Computed values

Task: estimate the r2SCAN+rVV10 result for HgNa2Te2 (No. 72).
Answer: mass that the first step takes up as O2 9.6 %

Task: estimate the r2SCANh result for Cu2RbS3 (No. 12).
Answer: mass that the first step takes up as O2 1.6 %